Calculated properties

rev-vdW-DF2//r2SCAN+rVV10 gives the reaction O-[C6H15Si]* + Hf(NMe2)4 → O-Hf(NMe2)3* + [C6H15Si]NMe2 (Hf(NMe2)4 = tetrakis(dimethylamido)hafnium) at a full inhibitor layer of butyl(dimethylamino)dimethylsilane (bound by SiMe2(nBu)(NMe2) + H* → SiC6H15* + C2H7N; 2.5 per nm²) on amorphous HfO2 with 6.7 OH per nm² (1.19 nm² cell) (remark: not checked against measurements; from a constrained structure, not a true saddle; one patch of a glass that a learned potential made) a transition-state level, with the zero of energy at the separated reactants of 3.66 eV and a reaction barrier from the adsorbed state of 4.36 eV.